Calculated properties

r²SCAN gives TlO4Cl [No. 216] (remark: doubtful) a harmonic average of the effective mass of holes over crystal directions of 2.936 m_0.
PW91 gives matlockite PbFCl (remark: doubtful) a harmonic average of the effective mass of holes over crystal directions of 1.481 m_0.
GGA-PBE predicts that Al4SbAs3 [P-43m] has a harmonic average of the effective mass of holes over crystal directions of 0.192 m_0, a Hill shear modulus of 36.73 GPa, an aggregate Young's modulus Y (VRH) of 91.94 GPa, an elastic tensor component C11 of 95.51 GPa and an elastic tensor component C12 of 44.75 GPa.
GGA-PBE predicts that NaBiSe2 [Fd-3m] (remark: doubtful) has a harmonic average of the effective mass of holes over crystal directions of 1.068 m_0.
GGA-PBE predicts that Si2CN4 [Aea2] (remark: doubtful) has a harmonic average of the effective mass of holes over crystal directions of 2.093 m_0.
GGA-PBEsol gives WHfO5 [No. 107] (remark: doubtful) a harmonic average of the effective mass of holes over crystal directions of 1.479 m_0.
GGA-PBEsol predicts that PbS2O5 [No. 14] ((001) in-plane biaxial strain of +1%) has a harmonic average of the effective mass of holes over crystal directions of 1.595 m_0, a total energy per atom referenced to zero strain of 0.128 meV atom⁻¹ and a mean in-plane normal stress in the tension-positive convention of 0.531 GPa.
GGA-PBEsol predicts that InScAl2N4 [No. 10] (remark: doubtful) has a harmonic average of the effective mass of holes over crystal directions of 0.550 m_0.
DFT-LDA predicts that Zr2SnO6 [No. 5] (remark: doubtful) has a harmonic average of the effective mass of holes over crystal directions of 4.667 m_0.
GGA-PBEsol predicts that GeSiN2O [No. 4] ((100) in-plane biaxial strain of -1.5%) (remark: doubtful) has a harmonic average of the effective mass of holes over crystal directions of 1.978 m_0.
GLLB-SC gives GaInSc2Se6 [No. 146] ((0001) in-plane biaxial strain of -2%) a harmonic average of the effective mass of holes over crystal directions of 0.677 m_0.
GGA-PBEsol predicts that MnZnTe2 [P-4m2] (remark: doubtful) has a harmonic average of the effective mass of holes over crystal directions of 0.653 m_0.
GGA-PBEsol gives Ga2BP3 [No. 44] ((001) in-plane biaxial strain of -1.5%) a harmonic average of the effective mass of holes over crystal directions of 0.242 m_0, a total energy per atom referenced to zero strain of 4.618 meV atom⁻¹ and a mean in-plane normal stress in the tension-positive convention of -2.985 GPa.
SCAN gives TaScLa2O7 [No. 65] a harmonic average of the effective mass of holes over crystal directions of 1.329 m_0.
PBE+D3(BJ) gives AuNaCs2Cl6 [No. 139] (remark: doubtful) a harmonic average of the effective mass of holes over crystal directions of 2.659 m_0.
PW91 predicts that CsRbGe2Cl6 [P4/mmm] has a harmonic average of the effective mass of holes over crystal directions of 0.066 m_0.
SCAN predicts that AlSc3Y3N7 [No. 160] has a harmonic average of the effective mass of holes over crystal directions of 0.400 m_0.
PBE+D3(BJ) predicts that InGaS2 [P63mc] has a harmonic average of the effective mass of holes over crystal directions of 0.317 m_0, a Hill shear modulus of 18.71 GPa, an aggregate Young's modulus Y (VRH) of 46.95 GPa, an elastic tensor component C11 of 88.22 GPa and an elastic tensor component C12 of 26.11 GPa.
GGA-PBEsol gives Cd3ZnS2Se2 [Pm] (-2.4% biaxial strain in the (001) plane) a harmonic average of the effective mass of holes over crystal directions of 0.220 m_0, a total energy per atom referenced to zero strain of 9.759 meV atom⁻¹ and a mean in-plane normal stress in the tension-positive convention of -2.461 GPa.
DFT-LDA predicts that SnSiGeO6 [No. 3] (remark: doubtful) has a harmonic average of the effective mass of holes over crystal directions of 2.559 m_0.
GLLB-SC predicts that Cs2ZrF6 [P-3m1] (remark: doubtful) has a harmonic average of the effective mass of holes over crystal directions of 2.165 m_0.
GGA-PBEsol gives GaB4N5 [No. 160] ((10-10) in-plane biaxial strain of +1%) a harmonic average of the effective mass of holes over crystal directions of 0.897 m_0, a total energy per atom referenced to zero strain of 3.268 meV atom⁻¹ and a mean in-plane normal stress in the tension-positive convention of 7.852 GPa.
revPBE+D3(BJ) gives ZnCdMg2O4 [No. 6] ((001) in-plane biaxial strain of -1.6%) (remark: doubtful) a harmonic average of the effective mass of holes over crystal directions of 0.910 m_0.
r²SCAN predicts that Zr2LaKO6 [No. 38] has a harmonic average of the effective mass of holes over crystal directions of 1.424 m_0.